Simulation summary

## VTaC2 in R-3m
r2SCAN+SOC results
mean atomic volume: 10 Å³/atom